Computed values

r²SCAN run on RhPS(001) in Pca2₁, terminated by P over Rh, from the bulk band edges finished: EA = 4.51 eV
r2SCAN+rVV10 run on ordered Cd₀.₅Zn₀.₅Te₀.₅Se₀.₅(001) in Cc, terminated by Cd (out of CdZn) over TeSe, from the bulk band edges finished: EA = 3.99 eV
HSE run on AgZn₂GaSe₄(110) in I4̄2m, terminated by AgGaSe₂ over Se, from the bulk band edges finished: EA = 4.25 eV
HSE run on B-Ta₂O₅(001), terminated by O over O, from the bulk band edges finished: EA = 4.32 eV [expt.: Ta2O5 (phase not stated): electron affinity = 3.3 eV]